ordered Hg0.8Cd0.2Te in #4 by r2SCAN+rVV10 → bulk modulus K 23 GPa